DFT results

- CdHgS2 in P3m1, (11-20) surface, 6.2 Å film: PET-OMat-S+D3(BJ) (machine-learned potential) γ_surf 0.4 J m-2
- Zr2Ni(1 0 1) slab in I4/mcm, tetragonal, 4.0-Å-thick slab: EAM (force field) γ_surf 2.0 J m-2
- HfNbC2 in P4/mmm, (110) surface, 4.6 Å film: PBE γ_surf 1.7 J m-2
- NiTeSe in P3m1, (11-20) surface, 7.5 Å film: PBEsol γ_surf 0.8 J m-2
- alpha-GeTe in R3m, (11-20) surface, 12.5 Å film: PET-OMAD-S (machine-learned potential) γ_surf 0.3 J m-2
- cubic InN(1 1 0) slab, 7.1-Å-thick slab: PBE γ_surf 1.2 J m-2
- Al2GeSiO7 in Cm, (010) surface, 3.9 Å film: rigid-ion Morse (force field) γ_surf 2.7 J m-2
- rutile GeO2 in P42/mnm, (100) surface, 8.9 Å film: PBE γ_surf 0.8 J m-2
- w-AlN(10-10) slab, 8.1-Å-thick slab: PBE γ_surf 2.1 J m-2
- GaAl2Sb3 in Cm, (010) surface, 6.5 Å film: PBE (remark: doubtful: it includes the strain energy of another functional's geometry) γ_surf 0.5 J m-2
- Zn5S2Se2Te(1 0 0) slab in I-4m2, tetragonal, 4.0-Å-thick slab: PBE γ_surf 0.2 J m-2
- Pt2CdSn in P-6m2, (11-20) surface, 4.1 Å film: PET-OMAD-S (machine-learned potential) γ_surf 1.1 J m-2
- In2AlAs3(11-20) slab in P3m1, trigonal, 6.4-Å-thick slab: LDA (remark: doubtful: it includes the strain energy of another functional's geometry) γ_surf 0.7 J m-2
- FeNi2Zn(1 1 0) slab in Pmmm, orthorhombic, 4.1-Å-thick slab: MACE-MPA-0 (machine-learned potential) γ_surf 1.5 J m-2
- LuNi2B2C(1 0 0) slab in I4/mmm, tetragonal, 3.5-Å-thick slab: PBEsol (remark: doubtful: it includes the strain energy of another functional's geometry) γ_surf 2.6 J m-2
- FeAs2(1 0 0) slab in Pnnm, orthorhombic, 10.5-Å-thick slab: r2SCAN γ_surf 2.3 J m-2